Calculated properties

1. monoclinic La2YIn3S6 [No. 12]: sX-LDA theoretical Eg 1.50 eV
2. La3Pd3Ge [Imm2], (010) surface, 10.8 Å film: HSE06 theoretical Eg 0.00 eV
3. trigonal H2Cd2O3 [No. 164]: HISS theoretical Eg 3.10 eV
4. trigonal Nb4IrRhAl6 [No. 164]: HSE06 theoretical Eg 0.00 eV
5. orthorhombic ordered CdS0.6Te0.4 (100) surface [No. 44], 8.6 Å film: PBEsol theoretical Eg 1.57 eV [measured: CdS0.6Te0.4 (alloy): optical gap = 1.54 eV (film, direct allowed transition, Tauc plot)]
6. orthorhombic Mg5MnPt6 [No. 71]: HSE06 theoretical Eg 0.00 eV
7. Sc8Sn2SeS5 [Immm]: PBEsol theoretical Eg 0.00 eV
8. tetragonal Mg4TiPt5 (110) surface [No. 123], 8.3 Å film: r²SCAN theoretical Eg 0.00 eV